Calculated properties

compound, space group, case, method, remark, result
ilmenite-type CuVO3, R-3, "Te on the vanadium site (Te(V)), 1 out of 8", r2SCAN, -, lattice constant a 4.987 Å; lattice constant c 14.12 Å; mean distance from the doped site to its 3 nearest neighbours 1.939 Å; change in volume per atom 2.794 %
AuCu3-type UAl3, -, "(111) slab, film thickness 4.9 Å", HSE06, not the ground state, net moment 0.73 μB per atom
Y8CN3, R-3m, "neutral C vacancy, 48-atom cell, from the pure elements", PBEsol, -, defect formation energy 1.86 eV
MgAu5Cu4, P4/mmm, -, r2SCAN+SOC, -, density of states within about 0.2 eV of the Fermi level 0.300 states/eV per atom